Computed values

Cl-modified (100) Si (2×1 reconstruction, starting termination of 1 OH + 1 H per dimer, OH on one side of the row only, 0.8 Cl-for-OH substitutions per nm²), recoil ejection of Cl from the surface, 4.953 eV primary knock-on atom Cl, 0.14 Å deeper than the outermost atom, 1 Cl–Si bond to the slab, directed along the normal toward vacuum, 1.18 nm² cell, 0 K, one simulation by r2SCAN molecular dynamics -> kinetic energy of the Cl along the normal (at 10.3 fs) 4.08 eV, kinetic energy of the Cl along the normal (at 22.3 fs) 2.87 eV, kinetic energy of the Cl along the normal (at 35.8 fs) 1.92 eV, kinetic energy of the Cl along the normal (at 53.8 fs) 1.16 eV, kinetic energy of the Cl along the normal (at 74.8 fs) 0.84 eV